DFT results

Crystal	Case	Theory	Average length of the Mn–C bonds [angstrom]	Shortest intermolecular C···H distance [angstrom]	Shortest H···H contact between neighboring molecules [angstrom]	Shortest C···C contact between neighboring molecules [angstrom]
solid Mn(C17H23)2 (C17H23 has SMILES CC(C)(C)c1c[c-](C(C)(C)C)c2ccccc12)	molecular crystal, space group P21/c, 4 formula units per primitive cell	rev-vdW-DF2	2.385	2.54	2.02	3.62